First-principles data

Calculations on the strontium indium manganese oxide Sr2In3MnO8 (space group P2_1) with PBE+U yield a highest spin moment of any atom of 3.830 μ_B.
Calculations on Ag2GeO2 (space group C2/c) (+1% strain applied along the [001] axis) with DFT-PBEsol yield a harmonic average of the effective mass of holes over crystal directions of 0.812 m0, a strain energy per atom of 0.369 meV per atom and a σ (uniaxial, tension positive) of 0.983 GPa.